Computed values

According to rVV10, LaTiO (P4/nmm) has an elastic stiffness coefficient c13 of 63.26 GPa, an elastic stiffness coefficient c33 of 166.7 GPa, an elastic stiffness coefficient c44 of 47.21 GPa, a maximum site-projected spin moment of 0.405 μ_B, a ν (Hill average) of 0.300 and a speed of sound (longitudinal, polycrystalline) of 5.252 km/s. According to r2SCAN, B2GaP2Sb (P3m1, #156) has a formation energy from the elements of -0.02 eV/atom. According to GW (G0W0@PBE), AgKO2S2Zn3 (Cm, #8) has a calculated bandgap of 1.65 eV. According to PBEsol, Mg3Cd2O5 (R-3m) has a frequency of the lowest Γ-point optical mode (negative values denote imaginary frequencies) of 72.13 cm⁻¹, an average κ_L at 300 K of 7.445 W m-1 K-1, a phonon thermal conductivity perpendicular to the c-axis at 300 K of 8.693 W m-1 K-1, a c-axis κ_lat at 300 K of 4.950 W m-1 K-1 and a κ_l,avg (300 K, no isotope scattering) of 7.636 W m-1 K-1. According to r2SCAN, AuGe2InLa (I-4m2, #119) has a formation energy from the elements of -0.49 eV/atom. According to HSE06, Ge3Se2Sn3Te4 (Cm, #8) (external pressure of 1.5 GPa) has a calculated bandgap of 0.49 eV. According to PBEsol, AuBrCs2 (Cmcm, #63) (remark: without LO-TO splitting) has a maximum zone-center phonon frequency (no LO-TO splitting) of 93 cm⁻¹. According to RS-DDH, HgSeSnTe (P63mc, #186) has a calculated smallest direct gap of 0.795 eV. At the r2SCAN level, O4PtSrZn (P2/m, #10) shows a static dielectric constant of 10.9. At the HSE06+D3(BJ) level, SeTa2 (P4/nmm, #129) shows a frequency of the lowest Γ-point optical mode (negative values denote imaginary frequencies) of 67.08 cm⁻¹. According to r2SCAN, Cd2Se3Te2Zn3 (R3m, #160) (ε_biax = -1% in the (11-20) plane) has a V/N of 27.1 Å^3/atom. At the LDA level, CrMoV10 (C2/m, #12) shows a calculated bandgap of 0.00 eV. At the r2SCAN level, Na2SrGeBr6 (R3) shows a formation energy from the elements of -1.69 eV/atom. According to PBEsol, Cd5S3SeTe (Imm2, #44) has a conduction-band effective mass of 0.07 m_e. According to PET-MAD-S 1.6 (machine-learned potential), Ge2P3SbZn2 (C2, #5) (uniaxial strain ∥ [010]: -1.2%) has a frequency of the lowest Γ-point optical mode (negative values denote imaginary frequencies) of 82.27 cm⁻¹. According to r²SCAN+SOC, silver bismuth disulfide (P-4m2, #115) has a formation energy from the elements of -0.13 eV/atom. Experiment gives AgBiS2 (phase not stated) a formation enthalpy of -118.6 kJ/mol (298 K, EMF). At the PBEsol level, In2Mg6Rh (P-62m, #189) shows a DOS near E_F (about ±0.2 eV) of 0.338 states/eV per atom, a Voigt–Reuss–Hill shear modulus of 30.40 GPa, a VRH-averaged elastic modulus E of 76.25 GPa, an elastic stiffness coefficient c11 of 101.5 GPa, an elastic stiffness coefficient c12 of 31.35 GPa and an elastic stiffness coefficient c13 of 29.99 GPa. According to r2SCAN, CsErS2 (R-3m, #166) (ε_biax = -1.2% in the (0001) plane) has a maximum site-projected spin moment of 2.799 μ_B. According to LDA, CaMgSe2 (R-3m, #166) has a formation energy from the elements of -1.68 eV/atom. At the rev-vdW-DF2 level, Sn2PtSe6 (P-3m1) shows an elastic stiffness coefficient c44 of 11.99 GPa and a ν (Hill average) of 0.281. At the HISS level, NbV2Ga3 (C2/m) shows a V/N of 14.5 Å^3/atom. According to PET-OMAD-S+D3(BJ) (machine-learned potential), InGaS2 (Cm) (remark: doubtful: it relaxed to a cell whose proportions differ from the given one's by over 8%; without LO-TO splitting) has a maximum zone-center phonon frequency (no LO-TO splitting) of 332 cm⁻¹. According to PBEsol, RbLi2SbBr6 (R-3) (+1.6% biaxial strain in the (0001) plane) has an elastic strain energy of 1.683 meV/atom and an average of the two in-plane principal stresses (tension taken as positive) of 0.489 GPa. At the LDA level, FeGaInMn (Pmmm, #47) (ε_biax = -1% in the (010) plane) shows a DOS near E_F (about ±0.2 eV) of 0.693 states/eV per atom, a Fermi-surface average of v_F of 3.697 10⁵ m/s, a spin polarization around the Fermi energy of -24.89 % and a maximum site-projected spin moment of 3.386 μ_B.